Task: estimate the DFT (PBE) result for NbHfSi2 (Pmmn, No. 59) (remark: doubtful: it includes the strain energy of another functional's geometry).
Answer: formation energy -0.41 eV per atom

Task: estimate the DFT (PBE) result for RuCu3 (Cmmm, No. 65) (remark: doubtful: it includes the strain energy of another functional's geometry).
Answer: formation energy 0.19 eV per atom

Q: What does DFT (PBEsol) give for NiB (P6_3/mmc, No. 194) (under biaxial strain of +3% in the (0001) plane, other dimensions fixed)?
A: The density of states within about 0.2 eV of the Fermi level is 0.579 states/eV per atom, the mean Fermi velocity is 3.683 10⁵ m/s, the energy relative to the unstrained cell is 23.05 meV/atom and the mean in-plane stress, positive in tension is 13.86 GPa.

Task: estimate the DFT (PBEsol) result for Ga2AlN3 (P3m1, No. 156) (under biaxial strain of +3% in the (0001) plane, other dimensions fixed).
Answer: mean distance to the nearest neighbour 1.947 Å, shortest distance from N to its first shell of neighbours 1.906 Å and longest distance from N to its first shell of neighbours 1.984 Å

Q: What does DFT (PBE) give for rutile RuO2 (under an applied pressure of 3 GPa)?
A: The resistivity times mean free path, ρλ (along c) is 11.56 10⁻¹⁶ Ω m².

Q: What does optB86b-vdW give for RuFeAl2 (P4/mmm, No. 123) (remark: doubtful)?
A: The largest spin moment on one atom is 0.816 μB.

Q: What does rSCAN give for Ta2Ti2CN3 (Pmm2)?
A: The calculated band gap is 0.00 eV.

Q: What does rVV10 give for AlB2N3 (R32, No. 155) (under an applied pressure of 1 GPa)?
A: The change in volume is -3.041 %.